DFT-PBE predicts that a neutral N-site vacancy (VN) (site 3 of 3) in N3TaTi2 (No. 164) (48 atoms/cell) has an electronic DOS in a window of about ±0.4 eV centered on the Fermi energy of 0.417 states/eV per atom.
DFT (LDA) predicts that a neutral Se-site vacancy (VSe) in lithium aluminum diselenide (No. 166) (28 atoms/cell) has an average nearest-neighbor outward relaxation at the defect site of -0.070 angstrom and a maximum host-atom displacement Δr_max of 0.855 angstrom.
DFT-PBEsol predicts that a (001) slab of Nb2Si6V (No. 21) (13.0 Å thick) has an electronic DOS in a window of about ±0.2 eV centered on the Fermi energy of 0.697 states/eV per atom.
DFT-PBE gives a (100) slab of rutile-type tungsten(IV) oxide (7.5 Å thick) an E_surf of 1.55 J/m2.
PBE+D3 predicts that AsGa2In2P3 (No. 6) has a calculated E_gap of 0.55 eV.
MS2 predicts that CoNiSi2Ti2 (No. 31) has an electronic DOS in a window of about ±0.4 eV centered on the Fermi energy of 0.616 states/eV per atom.
r²SCAN+rVV10 gives Al3As2Bi3In3P (No. 8) a bulk elastic modulus of 53 GPa.
DFT-PBEsol gives a (11-20) slab of Co2NiSi6 (No. 164) (7.5 Å thick) a calculated E_gap of 0.00 eV.
DFT-PBE gives a (010) slab of Si2TaTi (No. 71) (4.5 Å thick) an E_surf of 1.26 J/m2.
DFT (LDA) gives a freestanding sheet of ordered GeTe0.25Se0.75 an E_mix (reference: GeSe and GeTe sheets of the same type) of 13.41 meV per atom.
r²SCAN+rVV10+SOC gives a (111) slab of fluorite-type strontium dichloride (No. 225) (4.0 Å thick) a VBM depth below vacuum of 7.55 eV.
PW91 gives the (010) surface of Ga3As2Sb (Imm2) (18.5 Å film) (remark: doubtful: it includes the strain energy of another functional's geometry) an E_surf of 0.59 J/m2.
r²SCAN+D3(BJ) gives the (0001) surface of 4H-Ag (P63/mmc) (11.7 Å film) an electronic DOS in a window of about ±0.2 eV centered on the Fermi energy of 0.271 states/eV per atom.
PBE+D3(BJ) gives AgTl (No. 221) an isotropic shear modulus μ (Hill approximation) of 3.53 GPa, a Young's modulus (Voigt–Reuss–Hill average) of 10.35 GPa and a Poisson's ratio (Hill) of 0.467.
r²SCAN+rVV10 predicts that O5S3W4 (No. 8) has a calculated smallest direct gap of 1.480 eV.
DFT-PBEsol gives a (11-20) slab of AlBP2 (No. 160) (3.5 Å thick) an E_surf of 0.64 J/m2.